DFT results

GGA-PBEsol run on PdPtSi2 (space group P21/m, no. 11) (remark: without LO-TO splitting) finished: highest phonon wavenumber at q = 0 (without LO–TO splitting) = 394 cm⁻¹